First-principles data

Within WC, AlCsO2 (Fd-3m) is found to have an average electron effective mass of 0.34 m_0. Within PBE+D3(BJ), ordered In0.5Ga0.5S (P-6m2) is found to have an average electron effective mass of 0.16 m_0.